r2SCAN+rVV10 run on amorphous SiO2 film surface with an areal OH density of 4.1/nm², reaction O-[C4H12NSi]* + MoCp2H2 → O-MoH(C5H5)2* + [C4H12NSi]H (MoCp2H2 = bis(cyclopentadienyl)dihydridomolybdenum) at a full inhibitor layer of bis(dimethylamino)dimethylsilane (bound by SiMe2(NMe2)2 + H* → SiC4H12N* + C2H7N; 2.1 per nm²), simulation cell cross-section 1.45 nm² (remark: not checked against measurements; one patch of a glass that a learned potential made; the slab has a lower form) finished: energy change of reaction from isolated reactants to adsorbed products = 0.91 eV, energy of the separated products relative to the separated reactants = 1.35 eV
rev-vdW-DF2//r2SCAN+rVV10 run on otherwise H-covered Si(001)-2×1, reaction SiH2Cl2(g) → SiH2Cl* + Cl* (dissociative adsorption; SiH2Cl goes to the Si atom and Cl to the Sb atom) at the two atoms of one dimer (bare Si and bare Sb), 2.36 nm² cell (remark: not checked against measurements; other bonds change too; the surface rearranged as it relaxed) finished: overall reaction energy, from the separated reactants to the product = -0.13 eV
optB88-vdW//r2SCAN+rVV10 run on Cu2O(100) with 5.6 bridging OH/nm² (model of native copper oxide), reaction [C6H6N]* + Hf(NMe2)4 → NMe2* + [C6H6N]Hf(NMe2)3 (Hf(NMe2)4 = tetrakis(dimethylamido)hafnium) at a full inhibitor layer of aniline (bound by aniline + OH* → C6H6N* + H2O; 4.2 per nm²), less one molecule per cell,, simulation cell cross-section 1.43 nm² (remark: not checked against measurements; the separated products may be too high) finished: energy of the separated products relative to the separated reactants = 1.31 eV
rev-vdW-DF2 run on step in which adsorbed CoH(PF3)4 and adsorbed H react to give adsorbed Co(PF3)4 and adsorbed H2 on Al/Co-terminated CoAl(110) (remark: this method puts whole depositions too far uphill) finished: reaction energy relative to isolated adsorbed species, without coadsorbate interactions = -0.37 eV
ωB97M-V//r2SCAN+rVV10 run on hydroxylated α-Al2O3(0001), with 15.3 bridging OH per nm², reaction O-H* + O-SiMe2(NMe2)* → (O)2SiMe2* + HNMe2 (later ligand exchange; following O-H* + SiMe2(NMe2)2 → O-SiMe2(NMe2)* + HNMe2; the grafted Si is bonded to one O of the surface), 1.37 nm² cell (remark: not checked against measurements) finished: reaction energy to the separated products = 0.50 eV, reaction energy ΔE before by-product desorption, products adsorbed = 0.04 eV, desorption energy of the volatile product = 0.46 eV
r2SCAN+rVV10 run on (100) surface of copper carrying 3.9 Cl per nm² on the terrace, etch step *CuCl + *Cl → CuCl2(g) (the Cu is an adatom, and takes Cl from the terrace), 1.01 nm^2 surface supercell (remark: not checked against measurements) finished: E_rxn to the adsorbed product state = -0.08 eV
r2SCAN+rVV10//rev-vdW-DF2 run on the reaction MoO2(CH3C(O)CHC(CH2)O)(acac)* → MoO2(acac)* + CH3C(O)CHC(CH2)O* on Mo(321), acac: acetylacetonate (remark: this method puts whole depositions too far uphill) finished: reaction energy relative to isolated adsorbed species, without coadsorbate interactions = -1.22 eV
RPBE//rev-vdW-DF2 run on *CH3CH2C(O)CHCCHC + *O → *CH3CHC(O)CHCCHC + *OH on Ru(0001) (remark: not checked against measurements) finished: reaction energy relative to isolated adsorbed species, without coadsorbate interactions = 0.69 eV